Simulation summary

Formula	Space group	Case	Method	Mean screening shift of B 1s [eV]
orthorhombic MnCoB$_{3}$	#63	element: B	r2SCAN	-0.15